Simulation summary

Mg<sub>2</sub>SiO<sub>4</sub> (Fddd), (010) surface, 4.7 Å thick film by HSE06 -> electron affinity 3.17 eV
4H-CdBr<sub>2</sub>, 2D sheet, 1-layer by rVV10 -> electron affinity 4.31 eV
SnTeS4 (Pmn21), sheet, 3 layers by rVV10 -> electron affinity 5.57 eV
Cd<sub>2</sub>MgSe<sub>3</sub> (P-3m1), (10-10) surface, 3.4 Å thick film by TASK -> electron affinity 3.57 eV
WO<sub>2</sub>F<sub>2</sub> (Cc), 2D sheet, 2 layers thick by HLE17 -> electron affinity 8.85 eV
Al<sub>2</sub>In<sub>3</sub>N<sub>2</sub>P<sub>3</sub> (Imm2), (010) surface, 7.7 Å thick film by PBEsol -> electron affinity 4.43 eV
ScAcTeO<sub>6</sub> (P312), (11-20) surface, 8.0 Å thick film by HSE06 -> electron affinity 3.64 eV
Zr3N4 (R-3m), (11-20) surface, 3.4 Å film by r2SCAN -> electron affinity 2.80 eV